According to PBE+D3(BJ), GeSi₃C₃Sn (Pm) (remark: doubtful: it includes the strain energy of another functional's geometry) has a formation energy per atom of 0.23 eV per atom.
At the SCAN level, TiVGeSi3 (C2) (remark: doubtful: it includes the strain energy of another functional's geometry) shows a formation energy per atom of -0.41 eV per atom.
According to PBE0@PBE, orthorhombic MgSiN₂ (-1.2% (010) biaxial strain) has a computed band gap E_g of 6.30 eV. As measured, unstrained MgSiN2 (Pna21) has a band gap of 5.6 eV (X-ray emission and absorption).
According to PBE, a sheet of CdO has a mean nearest-neighbour (NN) spacing of 2.230 Å, a thickness between the outermost atoms of 0.239 Å, a unit-cell edge length a of 4.453 Å and a mean distance between the cadmium site and the 4 closest atoms of 2.230 Å.
According to HSE06, cubic SrTiO3 (Pm-3m) (+1% biaxial strain in the (001) plane) has a computed smallest direct gap of 3.503 eV. Experimentally, unstrained SrTiO3 (cubic perovskite, Pm-3m) has a smallest direct gap of 3.75 eV (Γ-Γ).
At the MACE-MPA-0 (machine-learned potential) level, TiCoGe₂Si₂ (R3m) (remark: without LO-TO splitting) shows a highest phonon wavenumber at q = 0 (without LO–TO splitting) of 385 cm⁻¹.
According to PET-OMat-S (machine-learned potential), LaB₂ (I4/mmm) (remark: without LO-TO splitting) has a highest phonon wavenumber at q = 0 (without LO–TO splitting) of 1117 cm⁻¹.
According to PBEsol, Hf₂Mo (P3̄m1) (1 GPa) has a density of electronic states g(E) within roughly 0.2 eV on either side of the Fermi level of 1.132 states/eV per atom.
According to LDA, InGa₇P₈ (P3m1) has an orientationally averaged effective hole mass (harmonic average) of 0.337 m0.
According to PBEsol, In₂Al₂P₃As (Amm2) (lattice fixed to that of Ga₂Al₂P₃As) has an effective mass of electrons of 0.29 m0.
At the r2SCAN+D3(BJ) level, CdSiN₂ (P6̄m2) (lattice fixed to that of ZnSiN₂) shows a density of electronic states g(E) within roughly 0.2 eV on either side of the Fermi level of 0.340 states/eV per atom and a mean carrier speed at the Fermi energy of 5.709 10⁵ m/s.
According to PBEsol, HfSnO₄ (Pmmm) has a computed smallest direct gap of 1.975 eV.